DFT-PBE predicts that orthorhombic GeO4Zr (Cmmm) has a shear sound speed (polycrystalline) of 4.314 km/s and a θ_D from elastic constants of 634.6 K.

DFT-PBE predicts that orthorhombic MoW2 (Fmmm) has a volume of 16.1 A^3/atom.

PET-OMAD-S (machine-learned potential) gives orthorhombic GaPt2Sb (Pmn21) ((001) plane strained biaxially by +1.2%) a volume of 17.8 A^3/atom.

DFT (LDA) predicts that trigonal ordered Cd0.875Mg0.125Se (P3m1) has a harmonic average of the effective mass of holes over crystal directions of 0.184 m_e.

PBEsol+SOC predicts that a sheet of SnScSbTe4 (remark: doubtful) has a valence band maximum below the vacuum level of 5.48 eV.

PBEsol+D3 predicts that monoclinic B2BaS4 (Cc) ((100)-plane biaxial strain: +2.4%, cell clamped out of plane) has an energy relative to the unstrained structure of 7.824 meV/atom and a mean in-plane stress (negative in compression) of 2.405 GPa.

MACE-MPA-0 (machine-learned potential) predicts that monoclinic Ga2InN4Sc (Pm) (+1.5% strain applied along the [100] axis) has a volume of 13.5 A^3/atom.

DFT-PBEsol predicts that BaZrIn6 (P4/mmm) has an average DOS within approximately ±0.2 eV of the Fermi level of 0.489 states/eV per atom.

optB88-vdW predicts that orthorhombic BFeNi (Fmmm) ((010) plane strained biaxially by -1%) has an average DOS within approximately ±0.2 eV of the Fermi level of 0.829 states/eV per atom, a degree of spin polarisation around E_F of -10.94 % and a largest atomic spin magnetic moment of 1.689 Bohr magnetons.

MACE-MPA-0 (machine-learned potential) gives cubic Se4V2Zn (Fd-3m) a longitudinal wave velocity of the polycrystalline aggregate of 4.207 km/s, a shear sound speed (polycrystalline) of 1.973 km/s and a θ_D from elastic constants of 237.8 K.

DFT (LDA) predicts that 14H-CSi (+1.6% strain applied along the [11-20] axis) has a calculated lowest direct bandgap of 2.838 eV. Measurements on unstrained CSi (3C, F-43m) find a smallest direct gap of 6.0 eV (298 K).

DFT-PBE predicts that rock-salt NSc (Fm-3m) (-2.4% strain applied along the [110] axis) has an average DOS within approximately ±0.2 eV of the Fermi level of 0.027 states/eV per atom.

DFT (LDA) gives monoclinic Mn3Sn2V3 (Pm) (pressurized to 2.5 GPa) (remark: doubtful) a total magnetic moment per atom of 0.50 μB/atom.

WC predicts that trigonal ordered MgS0.5Se0.5 (P3m1) has a volume of 24.9 A^3/atom.

DFT-PBEsol predicts that MgTe (F-43m) has a harmonic average of the effective mass of holes over crystal directions of 0.405 m_e.

DFT-PBEsol predicts that a sheet of CrTe2 (+1% uniaxial strain in its plane, at right angles to a shortest lattice vector) (remark: doubtful) has an energy relative to the unstrained structure of 0.336 meV/atom.

DFT-PBEsol gives monoclinic Ge2OPSb (Cm) ((100) plane strained biaxially by -0.75%) a maximum first-shell P–neighbour separation r_max of 2.372 Å and an ε_zz (z normal to the (100) plane) of 0.399 %.

PBE+D3(BJ) gives rhombohedral Al2NP (R3m) (under +2.25% shear between [0001] and [1-100]) an energy relative to the unstrained structure of 1.174 meV/atom and a shear stress τ of 1.113 GPa.

PET-MAD-S 1.6 (machine-learned potential) predicts that tetragonal ordered AlP0.5As0.5 (P-4m2) has a volume of 21.7 A^3/atom.

DFT-PBE predicts that monoclinic FeMg3V5 (C2) has an E_form of 0.46 eV per atom.

DFT-PBEsol predicts that orthorhombic GeHfO8Ti2 (Pmm2) has an E_form of -2.73 eV per atom.

DFT (LDA) predicts that trigonal Ge2Sc2Te5 (P-3m1) has a harmonic average of the effective mass of holes over crystal directions of 0.531 m_e.

PBE+U predicts that trigonal F6FeLiPd (P-31c) has a largest atomic spin magnetic moment of 4.370 Bohr magnetons.

PET-OMAD-S (machine-learned potential) predicts that CuInSe2 (P-4m2) has an E_form of -0.40 eV per atom. Experiment gives CuInSe2 (I-42d) a formation enthalpy of -200 kJ/mol.